Crystal	Symmetry	Functional	Remark	ΔE relative to the WZ phase [meV per atom]
GaN	P63/mmc, No. 194	PET-MAD-S 1.6+D3(BJ) (machine-learned potential)	-	596.2
zinc-blende CdS	F-43m, No. 216	PBEsol+D3(BJ)	doubtful: it includes the strain energy of another functional's geometry	1.34
AlN	F-43m, No. 216	r²SCAN	-	23.89
InN	F-43m, No. 216	r²SCAN	doubtful: it includes the strain energy of another functional's geometry	12.91
BN	Fm-3m, No. 225	LDA	doubtful: it includes the strain energy of another functional's geometry	1697